Computed values

Within GGA-PBEsol, the band of the Si-O stretch of OH bonded to Si (mixed with the bend of OH bonded to Si; motion of the slab's own bonds; the higher in wavenumber of 2 such; 2 modes per cell) at the reacting site after the step Hf-O-H* + SiMe3(NMe2) → Hf-O-SiMe3* + HNMe2 (earlier: HfCl4 binds at O-H and loses Cl as HCl, then H2O replaces the grafted group's Cl with OH, releasing HCl (three times)) on Q³ α-cristobalite SiO$_{2}$(101) surface (4.9 SiOH nm⁻²) (1.6 nm² supercell) (remark: not checked against measurements; another conformer than in r2SCAN+rVV10; a dipole slope is far from the other methods'; the product may have lower forms; rough, from few k-points) is found to have an infrared intensity (per cell, summed over both in-plane directions) of 160 km/mol.
Within GGA-PBEsol, the band of the Mo-C stretch of C bonded to Mo and O (mixed with the torsion of NH2 bonded to Si; the lower in wavenumber of 2 such; one mode per cell) at the reacting site after the step Mo(CO)6 → Mo(CO)5* + CO on β-Si3N4(0001) with 6.0 NH2 and 6.0 NH per nm² (1.5 nm² cell) (remark: not checked against measurements; the product may have lower forms; less sure, as it couples to atoms that were held) is found to have an infrared intensity (per cell, field normal to the surface) of 1.1 km/mol.
The band of the wag of BH2 bonded to C and Si (one mode per cell) at the reacting site after the step BH3(g) → BH2* + H* (at the two atoms of one dimer (bare Si and bare C)) on adsorbate-free Si(001)-(2x1) (2.4 nm² supercell) was studied in rev-vdW-DF2 (remark: not checked against measurements; the product may have lower forms), where its infrared intensity (per cell, field normal to the surface) equals 2.0 km/mol.
The band of the O-H stretch of hydrogen-bonded OH bonded to Ga (one mode per cell) at the reacting site after the step O-SnMe3* + H2O → O-SnMe2(OH)* + CH4 (earlier: SnMe4 binds at O-H and loses Me as CH4) on amorphous InGaZnO$_{4}$ with 6.9 OH/nm² (1.2 nm² supercell) was studied in GGA-PBEsol (remark: not checked against measurements; one small patch, and a learned potential made the glass; another conformer than in r2SCAN+rVV10; the product may have lower forms), where its infrared intensity (per cell, field normal to the surface) equals 140 km/mol.
The band of the C-O stretch of CO bonded to W (the higher in wavenumber of 2 such; one mode per cell) at the reacting site after the step W(CO)5* → W(CO)4* + CO* (earlier: W(CO)6 dissociates at its bond to CO) on bare Ru(0001) (1.0 nm² cell) was studied in GGA-PBEsol (remark: not checked against measurements; the product may have lower forms), where its infrared intensity (per cell, field normal to the surface) equals 620 km/mol.